Simulation summary

With r2SCAN meta-GGA, we obtain for Zn3Cu2Mg4 [C2/m, #12] a Cu 3d orbital occupancy per atom of 9.8, an EF-referenced center of mass of the occupied Cu 3d partial DOS of -3.49 eV, a Zn 3d orbital occupancy per atom of 10 and an EF-referenced center of mass of the occupied Zn 3d partial DOS of -7.55 eV.

With r2SCAN meta-GGA, we obtain for Pd8GeBi2 [Immm, #71] an interband part of Im ε(ω) at a photon energy of 3 eV of 9.9 and an interband part of Im ε(ω) at a photon energy of 5 eV of 7.3.

With r2SCAN meta-GGA, we obtain for Sc3IrZn2 [Cmmm] a ⟨V_Bader⟩(Sc) of 11.2 Å3, a ⟨V_Bader⟩(Ir) of 28.5 Å3 and a ⟨V_Bader⟩(Zn) of 22.2 Å3.

Calculations on ScTe [P63/mmc] with r2SCAN meta-GGA (remark: metallic, and in good metals electrons carry most of the heat) yield an electronic contribution to the thermal conductivity at 300 K (Wiedemann–Franz law) of 9.0 W/m-K, a bulk-to-shear modulus ratio of 2.00, a speed of sound (longitudinal) of 4.50 km s⁻¹, a sound velocity vT (shear mode) of 2.46 km s⁻¹, a mean acoustic wave velocity of 2.74 km s⁻¹, a θ_Debye of 278 K and a lower limit of lattice thermal conductivity of 0.61 W/m-K.

Calculations on Cs2Li2SiO4 [P-1] with r2SCAN + SOC yield a spin splitting ΔEVB of 0.00 meV, a spin-splitting parameter α of the valence band of 0.00 eV Å, a spin splitting of the conduction band of 0.00 meV and a conduction-band spin-splitting coefficient α of 0.00 eV Å.

Calculations on Zn4BiKO7 [P6_3mc, #186] with r2SCAN meta-GGA yield an electron density-of-states effective mass of 0.11 mₑ, a conduction band effective density of states Nc at 300 K of 8.9e+17 cm⁻³, a spacing of the two lowest CBs of 1.28 eV, a hole effective mass mh* of 3.0 mₑ, a density-of-states mass md* for holes of 9.0 mₑ and a 300 K effective density of valence-band states NV of 6.7e+20 cm⁻³.

With r2SCAN meta-GGA, we obtain for Ga5Co2Zr4 [P2/m, #10] a formation energy of -0.50 eV per atom.

With r2SCAN meta-GGA, we obtain for Nb2CuCS2 [P3m1, #156] an elastic constant C11 of 268 GPa, an elastic constant C12 of 92.2 GPa, an elastic constant C13 of 115 GPa, an elastic constant C33 of 301 GPa, an elastic constant C44 of 64.3 GPa and an elastic constant C14 of 0.3 GPa.